Simulation summary

We ran MS-PBEl on lithium metathioborate (LiBS2) (I-42d, #122) (remark: doubtful: it includes the strain energy of another functional's geometry) and found that its energy of formation is -0.83 eV/atom.
When CuRuAl2 (P4/mmm, #123) (periodic 1/1 multilayer) is calculated with PET-OMat-S (machine-learned potential), the energy of formation is -0.52 eV/atom.
When MoCr5AlGa (P-4m2, #115) (periodic 2/2 multilayer) is calculated with TM, the energy of formation is -0.04 eV/atom.
When Fe2InS2 (I4/mmm, #139) is calculated with SevenNet-0 (machine-learned potential), the energy of formation is -0.34 eV/atom.
We ran PET-OMat-S (machine-learned potential) on CoRhPt4 (Cmme) (2 + 2 superlattice) and found that its energy of formation is -0.06 eV/atom.
When Al2Si2SbP (Pm) (1 + 1 superlattice) is calculated with DFT-r2SCAN, the energy of formation is -0.20 eV/atom.
We ran DFT-PBEsol on RuO2 (Pa-3) and found that its energy of formation is -1.11 eV/atom. As measured, RuO2 (P42/mnm) has a formation enthalpy of -1.05 eV/atom (298 K).
We ran PET-OMat-S (machine-learned potential) on FeCoPt6 (Fm-3m, #225) (periodic 1/1 multilayer) and found that its energy of formation is -0.14 eV/atom.
We ran optB88-vdW on ZrGe (Pnma) (remark: doubtful: it includes the strain energy of another functional's geometry) and found that its energy of formation is -0.74 eV/atom.
We ran DFT-PBEsol on Ti4GeB2P (P-6m2, #187) and found that its energy of formation is -0.72 eV/atom.
We ran DFT-HSE06 on aluminum niobate (AlNbO4) (Fd-3m, #227) and found that its energy of formation is -2.79 eV/atom.
When TiMoCu (P4/nmm, #129) is calculated with DFT-PBEsol, the energy of formation is -0.17 eV/atom.